Calculated properties

[r2SCAN+D4] ordered Mg₀.₅Zn₀.₅Te [P-4m2]: lowest optical phonon at the zone centre (negative if imaginary) = 44.24 cm⁻¹, mean electronic relative permittivity = 6.235, long-wavelength refractive index (mean over directions) = 2.497, birefringence (extraordinary less ordinary index) = -0.048